First-principles data

Formula	Space group	Method	Cell length a [angstrom]	Lattice constant c [angstrom]
Ca2TiRh4As3 (calcium titanium rhodium arsenide)	P-4m2	DFT-r2SCAN	4.048	10.79